Crystal, Case, Functional, Remark, Result
bare Co(0001), "reaction Ru(tmm)(CO)3 → Ru(tmm)(CO)2* + CO* (Ru(tmm)(CO)3 = tricarbonyl(trimethylenemethane)ruthenium) at a full inhibitor layer of acetylacetone (enol) (bound by Hacac → C5H7O2* + ½ H2; 2.7 per nm²), less one molecule per cell,, 1.47 nm² cell", optB88-vdW//r²SCAN+rVV10, not checked against measurements, reaction energy (from the separated reactants to the adsorbed products) -1.73 eV
a-Si3N4 surface bearing 4.3 NH2 groups and 4.3 NH groups per nm², "(1,3-cyclohexadiene)(p-cymene)ruthenium adsorbed, slab cell with a surface area of 1.16 nm²", optB88-vdW//r²SCAN+rVV10, not checked against measurements; one patch of a glass that a learned potential made; the slab has a lower form, molecular adsorption energy (negative if bound) -1.21 eV
the gas-phase dissociative electron attachment e⁻ + GeH2(iPr) → GeH2 + iPr⁻, -, r²SCAN-D4//ωB97X-D3(BJ), not checked against measurements, thermochemical threshold energy at 0 K 2.28 eV
"H-covered Si(001)-2×1, strained by +1.5% in its plane", "reaction BH3(g) + H* → BH2* + H2(g) (exchange with a surface group; the two bonds swap partners) at a surface Si atom, lateral cell area of 2.44 nm²", rev-vdW-DF2//r²SCAN+rVV10, not checked against measurements, "adsorption energy before reaction (negative if bound) -0.83 eV; reaction energy (from the separated reactants to the separated products) -0.15 eV; reaction energy (from the separated reactants to the adsorbed products, before desorption) -0.14 eV; desorption energy of the gaseous product -0.01 eV"
imidazole adsorbed on amorphous SiO2 with 4.1 F per nm², 0.69 intact molecules per nm², r²SCAN+rVV10, "distant slab atoms move, so it may depend on the cell's size; one small patch, and a learned potential made the glass; the surface is metastable, as it has a lower form", "shortest bond from adsorbate N to surface Si 1.89 Å; shortest hydrogen bond (N-H···F, from the adsorbate's H to the acceptor) 2.02 Å; largest change in C-N bond length on adsorption -0.029 Å; largest change in C-C bond length on adsorption -0.013 Å"
Na atom adsorbed on the surface of a freestanding 1T-PtSe2 monolayer, -, rev-vdW-DF2, depends on the cell's size; not checked against measurements, formation energy when neutral (from bcc Na) -0.61 eV
fluorinated α-Al2O3(0001) with 15.3 F/nm², "ligand transfer F* + HI → I* + HF, which hands I to a top Al atom (originally bonded to 3 O and 3 F), A = 1.37 nm² per surface cell", RPBE//r²SCAN+rVV10, r2SCAN+rVV10 missed its lab check on barriers; a lower path may exist, "activation barrier (from the adsorbed state) 3.84 eV; transition-state energy (relative to the separated reactants) 3.91 eV; reverse barrier (from an intermediate) 1.84 eV; overall barrier (largest rise from any state to a later one, desorption included) 3.91 eV"
sinoite (disilicon dinitride oxide), "aluminum on the silicon site neighboring a nitrogen vacancy (AlSi–VN), charge +1, spin 1/2, about C1 symmetry, nucleus: Si with 1 O at 1.62 Å and 3 N at 1.71 to 1.75 Å, 2.89 Å from the atom with the most spin", DD-PBE0 on HSE06 geometries, this charge is never the stable one; not fully relaxed; the isotropic part lacks core polarization, isotropic ²⁹Si hyperfine coupling a -13.0 MHz; axial ²⁹Si hyperfine coupling b (A∥ = a + 2b) -1.30 MHz
Σ = 3 [1-10] (11-1)//(-1-15) asymmetrical tilt boundary in NaCl-type TaC, -, PBEsol, not checked against measurements, work of separation 4.86 J/m²
supported Co_6 cluster on bare β-phase Mo2N(001), "lowest total energy among the structures sampled, no cluster-surface reaction", RPBE, the same calculation in r2SCAN+rVV10 missed its lab check; a cluster changed between flat and heaped in this method; the flat form isn't level, binding energy per atom against isolated adatoms (positive if bound) 0.33 eV; energy per atom relative to the bulk metal 0.84 eV; binding energy per atom against free atoms (positive if bound) 3.52 eV
amorphous In-Ga-Zn-O (In:Ga:Zn = 1:1:2), "In atom (bonded to 5 O at 2.06 to 2.34 Å), pristine, quenched model 5", r2SCAN, "such values missed their lab check, which had only other elements; a learned potential made the glass", quadrupole coupling C_Q of ¹¹⁵In -174 MHz; field-gradient asymmetry η 0.64
"Mo(110), with half a layer of O in threefold hollows (2×1)", "etch step *Mo + *OH + HCl(g) → *Mo-Cl + H2O(g) (HCl turning OH into H2O; once the site has reacted with 1 HCl), A = 1.12 nm² per surface cell", transition-state theory on r²SCAN+rVV10, not checked against measurements, "log10 of the rate of crossing the barrier in s⁻¹ (from the gas at 1 Torr, per free site, 25 °C) 4.0; log10 of the rate of crossing the barrier in s⁻¹ (from the gas at 1 Torr, per free site, 250 °C) 3.7; log10 of the rate of crossing the barrier in s⁻¹ (from the gas at 1 Torr, per free site, 600 °C) 3.7; log10 of the rate constant of crossing the barrier in s⁻¹ (from the adsorbed state, 25 °C) 6.4; log10 of the rate constant of crossing the barrier in s⁻¹ (from the adsorbed state, 250 °C) 9.3; log10 of the rate constant of crossing the barrier in s⁻¹ (from the adsorbed state, 600 °C) 10.9"
gaseous OsF2⁺, "sextet, cation of: osmium difluoride", B2GP-PLYP-D3(BJ)//ωB97X-D3(BJ), "the doublet is spin-contaminated, so the true gap may differ much", electronic energy of the doublet relative to the sextet 0.67 eV
Si3N4 on the polar faces of GaN, Ga atom (bonded to 1 H at 1.60 Å and 3 N at 1.95 to 1.96 Å; 2.3 Å from the defect's centre; 0.7 Å into the GaN from the interface at the Ga face (0001) of GaN) at an N vacancy (charge -1; 1.5 Å into the amorphous Si3N4 from the interface at the Ga face (0001) of GaN) in a stack, r²SCAN ΔSCF on HSE06 geometries, atoms' shifts narrowly missed their lab check; one small model of the interface; a bond of the stack has broken, core-level Ga 2p binding-energy shift (relative to the same atom without the defect) -0.93 eV
gas-phase dissociation TiMe3 → TiMe2 + CH3, -, r²SCAN-D4//ωB97X-D3(BJ), not checked against measurements, bond dissociation energy at 0 K 2.64 eV
(001)-oriented ferroelectric KNbO3 film (P4mm) sandwiched between short-circuited TiN(001) electrodes, "17 cation planes thick, ending in KO, rock-salt TiN strained to fit the film, abrupt single-domain model, polarity named as it started", spin-polarized r²SCAN+rVV10 on geometries relaxed without spin, "the same calculation in HSE06 missed its lab check; the electrode is strained by up to 6.0%; the film lost most of its polarization as it relaxed; carriers spilled into the film in r2SCAN+rVV10, so barriers and fields reflect a pinned band edge, not the interface; rough, as the potential in the film isn't linear", electron barrier (interface that the polarization points away from) -0.49 eV; electron barrier (interface that the polarization points toward) -0.46 eV; hole barrier (interface that the polarization points away from) 2.43 eV; hole barrier (interface that the polarization points toward) 2.41 eV
monoclinic HfO2(010) between W(110) electrodes, Hf atom (bonded to 5 O at 2.03 to 2.49 Å and 1 W at 3.23 Å; 2.7 Å into the monoclinic HfO2(010) from the electrode's outer plane) in a stack, LAK ΔSCF on r²SCAN geometries, "atoms' shifts narrowly missed their lab check; one small model of the interface; a final state screened by an electron from the metal, up to 1 eV under the poorly screened one; the oxide's binding energies are probably too high", "difference of the Hf 4f binding energy from that of gaseous HfF4 (the solid's counted from the Fermi level, and the gas's from the vacuum level) -9.13 eV"
an O vacancy with added H near the interface of amorphous HfO2 on amorphous InGa3Zn2O8, 0.7 Å into the amorphous InGa3Zn2O8 from interface 1, HSE06, one site in one model; a nearby site is lower; a lower state of another sort isn't counted; a lower structure may be missing; the passivant doesn't stay bonded at the defect; its depth differs with its charge; not checked against measurements, binding energy (positive if bound) relative to a free H atom (Fermi level at the VBM of amorphous InGa3Zn2O8) 5.92 eV; binding energy (positive if bound) relative to a free H atom (Fermi level at mid-gap of amorphous InGa3Zn2O8) 4.49 eV; binding energy (positive if bound) relative to a free H atom (Fermi level at the CBM of amorphous InGa3Zn2O8) 3.06 eV
a single Au adatom on Au(111) under 1.5% of biaxial compression, -, transition-state theory on r²SCAN+rVV10, not checked against measurements, rate per path of hopping in the easiest direction (25 °C) 2.3e+10 s⁻¹; rate per path of hopping in the easiest direction (100 °C) 5.1e+10 s⁻¹
free-standing (111) slab of polar orthorhombic (Pca21) Hf0.5Zr0.5O2 with 5 cation layers, "spontaneous polarization along c, Hf/Zr/Hf/Zr plane sequence, top and bottom surfaces each with 5 H2O added per 45 Å²", r²SCAN on r²SCAN+rVV10 geometries, not checked against measurements; includes the effect of the field from its faces' net charge, "excess energy per surface area (mean of both faces, relative to the crystal and free H2O at 0 K) -0.437 J/m²; energy relative to the bulk monoclinic (P21/c) phase and free H2O at 0 K -69.3 meV per cation"
gaseous SnMe3(OH)⁻, "doublet, anion of: hydroxotrimethyltin", ωB97X-D3(BJ), the ion is at best metastable, shortest Sn-C distance (center to ligand) 2.178 Å; longest Sn-C distance (center to ligand) 2.272 Å; Sn-O distance 2.137 Å; smallest C-Sn-C angle 96 degrees; largest C-Sn-C angle 101 degrees; smallest C-Sn-O angle 94 degrees
reaction LaO(OH)⁺(g) → LaO⁺(g) + OH(g), -, ωB97M-V//ωB97X-D3(BJ), not checked against measurements, dissociation energy at 0 K 1.88 eV
a bilayer of H-MoSTe (S-Mo-Te from the bottom) on MoSe2 midway between AbA BaB and AbA CbC stacking, "sites lettered from the bottom, anions in capitals, strained to a common lattice", rev-vdW-DF2, not checked against measurements; sensitive to the choice of valence shells, energy relative to AbA BaB stacking 18.88 meV per unit cell; interlayer spacing between the facing atomic planes 3.169 Å
the gas-phase dissociative electron attachment e⁻ + V(SH)2 → V(SH) + SH⁻, -, PBE0-D3(BJ)//ωB97X-D3(BJ), not checked against measurements, thermochemical threshold energy at 0 K 1.12 eV